With r2SCAN meta-GGA, we obtain for amorphous H34C31Si20N15 at 2.507 g/cm³ (remark: a learned potential made the glass) a static dielectric constant ε_0 of 7.09.
With r2SCAN meta-GGA, we obtain for amorphous Zn54Sn46 oxide (remark: a learned potential made the glass) a static dielectric constant ε_0 of 14.3.
Calculations on a-Al0.78Ta0.14Zr0.08Ox with r2SCAN meta-GGA (remark: a learned potential made the glass) yield a static dielectric constant ε_0 of 11.2.
With r2SCAN meta-GGA, we obtain for a-Hf0.71La0.29O1.52N0.23 (remark: a learned potential made the glass) a static dielectric constant ε_0 of 22.8.
Calculations on a-B0.44Si0.39Ge0.17O1.78 with r2SCAN meta-GGA (remark: a learned potential made the glass) yield a static dielectric constant ε_0 of 3.86.
With r2SCAN meta-GGA, we obtain for amorphous Si69Al17Ca14 oxynitride with 25% N (remark: a learned potential made the glass) a static dielectric constant ε_0 of 6.82.
With r2SCAN meta-GGA, we obtain for amorphous Ge25Se39Te36 (remark: a learned potential made the glass) a static dielectric constant ε_0 of 13.7.
With r2SCAN meta-GGA, we obtain for amorphous silicon boron aluminum oxynitride (Si0.82B0.12Al0.06O1.273N0.424) (remark: a learned potential made the glass) a static dielectric constant ε_0 of 5.09.
With r2SCAN meta-GGA, we obtain for amorphous aluminum silicon yttrium oxynitride (Al0.4Si0.4Y0.2O1.035N0.443) (remark: a learned potential made the glass) a static dielectric constant ε_0 of 9.34.
With r2SCAN meta-GGA, we obtain for amorphous Hf59Al24Ta17 oxide (remark: a learned potential made the glass) a static dielectric constant ε_0 of 17.8.
Calculations on a-La0.6Ta0.4O1.9 with r2SCAN meta-GGA (remark: a learned potential made the glass) yield a static dielectric constant ε_0 of 20.5.
With r2SCAN meta-GGA, we obtain for a-La0.73Si0.17Hf0.1O1.64 (remark: a learned potential made the glass) a static dielectric constant ε_0 of 21.2.
Calculations on a-As0.41S0.36Se0.23 with r2SCAN meta-GGA (remark: a learned potential made the glass) yield a static dielectric constant ε_0 of 9.83.
With r2SCAN meta-GGA, we obtain for a-Sn0.5Si0.3W0.2O2.2 (remark: a learned potential made the glass) a static dielectric constant ε_0 of 9.30.
With r2SCAN meta-GGA, we obtain for a-Ge0.4S0.36Se0.24 (remark: a learned potential made the glass) a static dielectric constant ε_0 of 11.7.
With r2SCAN meta-GGA, we obtain for a-Si0.51B0.49O1.75 (remark: a learned potential made the glass) a static dielectric constant ε_0 of 3.56.